Computed values

| Crystal | System | Method | Remark | ΔγGB (specific resistance change from the clean GB) [fΩ m²] | Resistance-area product [fΩ m²] | Mean electron reflectivity [%] | Landauer conductance per unit area [×10¹⁵ S/m²] |
|---|---|---|---|---|---|---|---|
| fcc Cu Σ11 (332)[1-10] symmetric tilt GB with C at the boundary | interstitial solute, 3.34×10¹⁴ atoms/cm² | LAK + Landauer transport | the same calculation in r2SCAN missed its lab check on pure metals' clean boundaries; may not be converged | 0.198 | 0.384 | 30.1 | 0.7834 |
| Si at the (20-21)[1-210] symmetric tilt boundary in hexagonal close-packed Ru | substitutional solute on the Ru site, 1.39 atoms nm⁻² | PBEsol + Landauer transport | the same calculation in r2SCAN missed its lab check on pure metals' clean boundaries; may not be converged | 0.054 | 0.526 | 44.0 | 0.8365 |